Computed values

| Formula | Case | Method | Remark | Result |
|---|---|---|---|---|
| amorphous In-Ga-O with In:Ga = 1:5 | Ga atom (bonded to 5 O; to 4 O without the defect; 3.82 Å from the defect) at an O vacancy (charge +2; the missing O was bonded to 3 Ga; nearest metals Ga at 1.6 Å, Ga at 2.4 Å, Ga at 3.1 Å, In at 3.3 Å and Ga at 3.6 Å) | LAK on r2SCAN geometries | such values missed their lab check; a learned potential made the glass; includes a lasting rearrangement of the glass; the sign means little, as η is near 1 | nuclear quadrupole coupling constant C_Q of ⁷¹Ga -17.9 MHz |
| amorphous Ga-Zn oxide (Ga:Zn = 5:1) | Ga atom (with a share of the trapped electrons; neighbours O at 1.86, 1.89 and 1.91 Å; nearest metal Ga at 2.40 Å; 1.43 Å from the defect) at an O vacancy with one H 2.2 Å away (charge -1; as H on metal; the missing O was bonded to 2 Ga and 1 Zn; the metals nearest to the vacant site are Ga at 1.4 Å, Ga at 1.6 Å, Zn at 2.4 Å, Ga at 2.7 Å and Zn at 3.1 Å) | r2SCAN | such values missed their lab check; a learned potential made the glass; metals trap two of the electrons; the sign means little, as η is near 1 | nuclear quadrupole coupling constant C_Q of ⁷¹Ga -15.2 MHz; quadrupolar asymmetry 0.97 |
| amorphous Ga-Zn-O with Ga:Zn = 2:1 | Ga atom (bonded to 4 O; 2.95 Å from the defect) at an O vacancy holding two H (charge +2; as one H on metal and a hydroxyl; the missing O was bonded to 2 Ga and 1 Zn; nearest metals Zn at 1.7 Å, Ga at 1.8 Å, Ga at 3.1 Å, Ga at 3.3 Å and Ga at 3.3 Å) | HSE06 on r2SCAN geometries | such values missed their lab check; a learned potential made the glass; includes a lasting rearrangement of the glass | nuclear quadrupole coupling constant C_Q of ⁷¹Ga -19.3 MHz |
| amorphous Ga-Zn-O with Ga:Zn = 1:1 | Ga atom (bonded to 4 O; to 5 O without the defect; 2.75 Å from the defect) at interstitial H (charge -1; as a hydroxyl; nearest metals Ga at 2.5 Å, Zn at 2.6 Å, Zn at 2.7 Å, Ga at 2.7 Å and Ga at 3.6 Å) | r2SCAN | such values missed their lab check; a learned potential made the glass; metals trap two of the electrons; includes a lasting rearrangement of the glass | nuclear quadrupole coupling constant C_Q of ⁷¹Ga -4.6 MHz; quadrupolar asymmetry 0.82 |